Calculated properties

the aqueous equilibrium [WO2(OH)2(H2O)2] + C2H5NO2 ⇌ [WO2(C2H4NO2)(OH)(H2O)] + 2 H2O, ligand, in any protonation state: glycinate; ωB97M-V/SMD//B3LYP-D4 with 12 explicit outer waters plus a DLPNO-CCSD(T) correction found without them (remark: not checked against measurements, and ωB97M-V/SMD's mean absolute error on binding constants is 1.8 log units); base-10 logarithm of the equilibrium constant at 25 °C 2.8
aqueous complexation of [Sb(OH)3] by NH2OH to produce [Sb(NH2OH)(OH)3], ligand, in any protonation state: hydroxylamine; r2SCAN-D4/SMD//B3LYP-D4 with 12 explicit outer waters (remark: not checked against measurements, and ωB97M-V/SMD's mean absolute error on binding constants is 1.8 log units); base-10 logarithm of the equilibrium constant at 25 °C 1.1
aqueous equilibrium [WO3(OH)]⁻ + C3H4O4 ⇌ [WO2(C3H2O4)(OH)(H2O)]⁻, ligand, in any protonation state: malonate; ωB97M-V/C-PCM//B3LYP-D4 with no outer waters (remark: not checked against measurements, and ωB97M-V/SMD's mean absolute error on binding constants is 8.1 log units); base-10 logarithm of the equilibrium constant at 25 °C 7.1
complexation of aqueous [VO(O2)(OH)(H2O)2] by H2O2 to form [VO(HO2)(O2)(H2O)2] with loss of H2O, ligand, in any protonation state: peroxide; r2SCAN-D4/SMD//B3LYP-D4 with 12 explicit outer waters (remark: not checked against measurements, and ωB97M-V/SMD's mean absolute error on binding constants is 1.8 log units; a species may have a lower form); base-10 logarithm of the equilibrium constant at 25 °C 5.7
aqueous-phase ligand substitution ([VO2(H2O)4]⁺ + C6H6O2 → [VO(C6H5O2)(OH)(H2O)2]⁺ + 2 H2O), ligand, in any protonation state: catecholate; PBE0-D3(BJ)/SMD//B3LYP-D4 with 12 explicit outer waters (remark: not checked against measurements, and ωB97M-V/SMD's mean absolute error on binding constants is 1.8 log units); base-10 logarithm of the equilibrium constant at 25 °C 4.2
[WO4]²⁻(aq) + C6H8O7(aq) ⇌ [WO2(C6H5O7)(OH)]²⁻(aq) + H2O, ligand, in any protonation state: citrate; r2SCAN-D4/SMD//B3LYP-D4 with 12 explicit outer waters (remark: not checked against measurements, and ωB97M-V/SMD's mean absolute error on binding constants is 1.8 log units); base-10 logarithm of the equilibrium constant at 25 °C 7.6
exchange reaction HF + [Sb(OH)4]⁻ ⇌ H2O + [SbF(OH)3]⁻ in aq. solution; DLPNO-CCSD(T)/CBS//B3LYP-D4 plus ωB97M-V/SMD solvation with no outer waters (remark: not checked against measurements, and ωB97M-V/SMD's mean absolute error on binding constants is 8.1 log units); base-10 logarithm of the equilibrium constant at 25 °C 11.1
aqueous equilibrium [WO3(OH)]⁻ + C2H2O4 ⇌ [WO2(C2O4)(OH)(H2O)]⁻, ligand, in any protonation state: oxalate; ωB97M-V/C-PCM//B3LYP-D4 with no outer waters (remark: not checked against measurements, and ωB97M-V/SMD's mean absolute error on binding constants is 8.1 log units); base-10 logarithm of the equilibrium constant at 25 °C 13.2